First-principles data

We ran HSE on L12 CoNi₃ and found that its volume is 11.1 Å³/atom.

When FeCo₅Al₄ in P4/mmm (pressure: 10 GPa) is calculated with EAM (force field), the volume is 12.0 Å³/atom.

We ran GGA-PBEsol on ZrV₂WN₂ in Pmma and found that its volume is 11.6 Å³/atom.

We ran r2SCAN+rVV10 on SnGeO2 in Pc (-0.5% biaxial strain in the (010) plane) and found that its volume is 17.1 Å³/atom.

We ran PET-OMat-S (machine-learned potential) on Zr₄WMn₅ in P4/mmm and found that its volume is 15.5 Å³/atom.

When chalcopyrite BeGeN₂ is calculated with MACE-MPA-0 (machine-learned potential), the volume is 9.5 Å³/atom.

We ran GGA-PBEsol on CuZn₇ in Fm3̄m and found that its volume is 13.6 Å³/atom.

When ordered Hf₁.₅Zr₁.₅Ru₂Ir in P4/mmm is calculated with r2SCAN+rVV10, the volume is 17.1 Å³/atom.